First-principles data

WC gives the (100) facet of C11b Zr$_2$Pd (thickness t = 8.3 Å) a density of states within about 0.2 eV of the Fermi energy of 1.063 states/eV per atom.
PBEsol gives the (110) surface of IrO2 (Pa-3) (6.9 Å film) a density of states within about 0.2 eV of the Fermi energy of 0.602 states/eV per atom.
LDA predicts that FeCo2 (P-3m1) has a density of states within about 0.2 eV of the Fermi energy of 1.084 states/eV per atom, a Fermi velocity averaged over the Fermi surface of 2.920 10⁵ m/s, a DOS spin polarization near E$_F$ of -62.35 % and a largest on-site spin moment of 2.424 μB.
WC predicts that the (110) facet of CsCl-type ScAl (thickness t = 21.3 Å) has a density of states within about 0.2 eV of the Fermi energy of 0.516 states/eV per atom.
PBEsol gives Pt3Au2Ag (Amm2) a density of states within about 0.2 eV of the Fermi energy of 0.467 states/eV per atom, a G$_{VRH}$ of 60.26 GPa and a Hill Young's modulus E$_H$ of 165.4 GPa.
WC gives a (10-10) film of Re3Co (about 9 Å thick, with W for the outermost Re) a density of states within about 0.2 eV of the Fermi energy of 1.095 states/eV per atom.
PBE predicts that the (100) facet of Fe$_2$Co (Fmmm) (thickness t = 4.3 Å) has a density of states within about 0.2 eV of the Fermi energy of 1.317 states/eV per atom, a DOS spin polarization near E$_F$ of -77.86 % and a largest on-site spin moment of 2.960 μB.
PBEsol predicts that the (001) facet of Ni$_3$Sn$_4$ (C2/m) (thickness t = 10.0 Å) has a density of states within about 0.2 eV of the Fermi energy of 0.577 states/eV per atom.
PBEsol predicts that the (110) facet of CoNiAl$_2$ (Pmm2) (thickness t = 8.7 Å) has a density of states within about 0.2 eV of the Fermi energy of 0.876 states/eV per atom.
PBE+D3 gives the (100) facet of Ca$_2$Au$_2$Pb (P4/mbm) (thickness t = 11.7 Å) (remark: doubtful) a density of states within about 0.2 eV of the Fermi energy of 0.472 states/eV per atom.
rev-vdW-DF2 predicts that the (11-20) facet of CuTiO$_2$ (R-3m) (thickness t = 8.7 Å) has a density of states within about 0.2 eV of the Fermi energy of 0.523 states/eV per atom.
PBE predicts that the (100) surface of SrAg2AlSb (I4mm) (8.9 Å film) (remark: doubtful) has a density of states within about 0.2 eV of the Fermi energy of 0.379 states/eV per atom.
PBE gives the (010) facet of ordered Hf$_{0.5}$Ti$_{0.5}$Si (Pmn2$_1$) (thickness t = 6.6 Å) a density of states within about 0.2 eV of the Fermi energy of 0.508 states/eV per atom.
PBE gives PtCuAl$_3$ (P3m1) a density of states within about 0.2 eV of the Fermi energy of 0.205 states/eV per atom.
WC gives the (100) surface of HfPtSi2 (Pmn21) (8.2 Å film) a density of states within about 0.2 eV of the Fermi energy of 0.387 states/eV per atom.
PBE+D3(BJ) gives FeNbSe$_4$ (Cm) a density of states within about 0.2 eV of the Fermi energy of 0.311 states/eV per atom.
LDA predicts that YTaC2 (R-3m) has a density of states within about 0.2 eV of the Fermi energy of 0.171 states/eV per atom, a G$_{VRH}$ of 167.6 GPa, a Hill Young's modulus E$_H$ of 406.7 GPa, a second-order elastic constant C$_{11}$ of 451.6 GPa, a second-order elastic constant C$_{12}$ of 111.4 GPa and a second-order elastic constant C$_{13}$ of 137.7 GPa.
PBEsol predicts that the (110) facet of chromium tetraboride (Immm) (thickness t = 4.9 Å) has a density of states within about 0.2 eV of the Fermi energy of 0.505 states/eV per atom.
r2SCAN+rVV10 predicts that the (111) facet of diruthenium phosphide (Fm-3m) (thickness t = 9.5 Å) has a density of states within about 0.2 eV of the Fermi energy of 1.254 states/eV per atom.
RPBE predicts that Hf$_3$AlN (Cmcm) has a density of states within about 0.2 eV of the Fermi energy of 0.471 states/eV per atom.
LDA gives the (0001) facet of hexagonal Ni$_3$Sn (thickness t = 8.4 Å) (remark: doubtful) a density of states within about 0.2 eV of the Fermi energy of 0.907 states/eV per atom.
PBEsol gives the (100) surface of Hf4TiC5 (C2/m) (13.9 Å film) a density of states within about 0.2 eV of the Fermi energy of 0.348 states/eV per atom.
r2SCAN gives the (110) surface of NbRu2Ti (Fm-3m) (4.4 Å film) (remark: doubtful) a density of states within about 0.2 eV of the Fermi energy of 0.785 states/eV per atom.
PBE predicts that the (10-10) facet of ordered Zr$_{0.5}$Ti$_{0.5}$N (R-3m) (thickness t = 4.5 Å) has a density of states within about 0.2 eV of the Fermi energy of 0.494 states/eV per atom.
r2SCAN predicts that anti-NiAs-type niobium mononitride has a density of states within about 0.2 eV of the Fermi energy of 0.177 states/eV per atom and a Fermi velocity averaged over the Fermi surface of 4.522 10⁵ m/s.
optB88-vdW gives the (110) surface of W4Mo (C2/m) (4.2 Å film) a density of states within about 0.2 eV of the Fermi energy of 1.029 states/eV per atom.
LDA gives the (100) facet of LiZrSiP (P4/nmm) (thickness t = 7.1 Å) a density of states within about 0.2 eV of the Fermi energy of 0.429 states/eV per atom.
PBEsol predicts that the (100) facet of TiTaGe$_2$Si$_2$ (C2) (thickness t = 6.4 Å) has a density of states within about 0.2 eV of the Fermi energy of 0.555 states/eV per atom.
WC predicts that the (110) surface of B2 AuZn (Pm-3m) (9.0 Å film) has a density of states within about 0.2 eV of the Fermi energy of 0.235 states/eV per atom.
PBE gives the (001) facet of MnFeAl$_2$Sn$_2$ (P-4m2) (thickness t = 17.9 Å) a density of states within about 0.2 eV of the Fermi energy of 0.630 states/eV per atom, a DOS spin polarization near E$_F$ of -53.24 % and a largest on-site spin moment of 2.232 μB.
PBEsol predicts that Cd2SSe (P4/mmm) (remark: doubtful) has a density of states within about 0.2 eV of the Fermi energy of 0.115 states/eV per atom.
LDA gives the (11-20) facet of TaWN$_2$ (P3m1) (thickness t = 9.1 Å) a density of states within about 0.2 eV of the Fermi energy of 0.429 states/eV per atom.